Calculated properties

crystal; method; remark; minimum energy thermochemically required for the reaction at 0 K [eV]
gas-phase dissociative ionization e⁻ + GaBr3(SMe2) → GaBr3 + Me2S⁺ + 2 e⁻; r2SCAN-D4//ωB97X-D3(BJ); not checked against measurements; 9.52